| Crystal | System | Theory | Remark | 0 K thermochemical threshold energy [eV] |
|---|---|---|---|---|
| MoCl⁻ + OH channel of dissociative attachment to MoCl(OH) in the gas phase | - | B2GP-PLYP-D3(BJ)//ωB97X-D3(BJ) | not checked against measurements; a ground state's spin is unsure | 3.01 |
| gas-phase dissociative electron attachment e⁻ + Mg(NH2)(OiPr) → Mg(NH2)⁻ + OiPr | - | B2GP-PLYP-D3(BJ)//ωB97X-D3(BJ) | not checked against measurements | 3.23 |
| CoBr + O⁺ + 2e⁻ channel in the electron ionization of gas-phase CoOBr | - | ωB97M-V//ωB97X-D3(BJ) | not checked against measurements; unsure, as CCSD(T) disagrees | 17.58 |
| gas-phase dissociative electron attachment e⁻ + SiH(OEt) → SiH⁻ + OEt | - | ωB97M-V//ωB97X-D3(BJ) | not checked against measurements; a structure keeps a stray imaginary mode | 3.52 |
| gas-phase dissociative ionization e⁻ + AlPhCl → AlPh⁺ + Cl + 2 e⁻ | - | ωB97M-V//ωB97X-D3(BJ) | not checked against measurements | 11.06 |
| the gas-phase ion-pair formation e⁻ + SnCl2(NH3) → SnCl(NH3)⁺ + Cl⁻ + e⁻ | - | ωB97M-V//ωB97X-D3(BJ) | not checked against measurements | 6.73 |
| gas-phase dissociative ionization e⁻ + Si(OH)(OEt)2 → Si(OEt)2⁺ + OH + 2 e⁻ | - | r2SCAN-D4//ωB97X-D3(BJ) | not checked against measurements | 11.56 |
| the gas-phase dissociative electron attachment e⁻ + SiH3(NMe2) → SiH2(NMe2) + H⁻ | - | PBE0-D3(BJ)//ωB97X-D3(BJ) | not checked against measurements | 2.97 |
| gas-phase dissociative ionization e⁻ + Si(NsBu2) → Si + NsBu2⁺ (rearranged) + 2 e⁻ | - | ωB97M-V//ωB97X-D3(BJ) | not checked against measurements | 8.30 |
| gas-phase dissociative electron attachment e⁻ + GaH(NMe3) → Ga(NMe3) + H⁻ | - | CCSD(T)//ωB97X-D3(BJ) | not checked against measurements | 2.19 |
| gas-phase dissociative ionization e⁻ + Mg(NEt2)(OH) → Mg(OH)⁺ + NEt2 + 2 e⁻ | - | PBE0-D3(BJ)//ωB97X-D3(BJ) | not checked against measurements | 10.34 |
| electron-induced dipolar dissociation of gaseous CHBrI2 into H⁻ and CBrI2⁺ | - | ωB97M-V//ωB97X-D3(BJ) | not checked against measurements | 10.76 |
| electron-induced dipolar dissociation of gaseous GaH(NH3) into H⁻ and Ga(NH3)⁺ | - | PBE0-D3(BJ)//ωB97X-D3(BJ) | not checked against measurements | 7.15 |
| formation of the IrH⁺/PF3⁻ ion pair in electron collisions with free IrH(PF3) molecules | - | B2GP-PLYP-D3(BJ)//ωB97X-D3(BJ) | not checked against measurements; includes a large, rough spin-orbit shift | 11.71 |
| Fe(CO)4⁻ + NH3 channel of dissociative attachment to Fe(CO)4(NH3) in the gas phase | - | PBE0-D3(BJ)//ωB97X-D3(BJ) | not checked against measurements; the double hybrid and the other functionals disagree | -1.27 |
| gas-phase dissociative ionization e⁻ + Se(iPr)Cl → Se(iPr)⁺ + Cl + 2 e⁻ | - | r2SCAN-D4//ωB97X-D3(BJ) | not checked against measurements | 11.19 |
| I atom elimination from MoI2 upon gas-phase electron capture to leave the MoI⁻ anion | - | r2SCAN-D4//ωB97X-D3(BJ) | not checked against measurements | 1.17 |
| gas-phase dissociative ionization e⁻ + Ti(NMe2)(OH) → Ti(OH)⁺ + NMe2 + 2 e⁻ | - | B2GP-PLYP-D3(BJ)//ωB97X-D3(BJ) | not checked against measurements | 10.13 |
| the gas-phase dissociative ionization e⁻ + AlEt2 → AlEt⁺ + C2H5 + 2 e⁻ | - | ωB97M-V//ωB97X-D3(BJ) | not checked against measurements | 8.97 |
| EI fragmentation GeI + e⁻ → I⁺ + Ge + 2e⁻ in the gas phase | - | B2GP-PLYP-D3(BJ)//ωB97X-D3(BJ) | not checked against measurements; an atom's spin-orbit lowering may be too small | 13.18 |
| Cl atom elimination from CFClI2 upon gas-phase electron capture to leave the CFI2⁻ anion | - | B2GP-PLYP-D3(BJ)//ωB97X-D3(BJ) | not checked against measurements | 0.64 |
| process SiH3(OAc)(g) + e⁻ → SiH3(g) + OAc⁺(g, rearranged) + 2e⁻ | - | CCSD(T)//ωB97X-D3(BJ) | not checked against measurements | 12.56 |
| gas-phase dissociative electron attachment e⁻ + Ag(CNMe) → Ag + CNMe⁻ (as loosely held pieces) | CNMe: methyl isocyanide | B2GP-PLYP-D3(BJ)//ωB97X-D3(BJ) | not checked against measurements | 0.47 |
| the gas-phase ion-pair formation e⁻ + SiF2(OSiMe3) → SiF(OSiMe3)⁺ + F⁻ + e⁻ | - | ωB97M-V//ωB97X-D3(BJ) | not checked against measurements | 10.14 |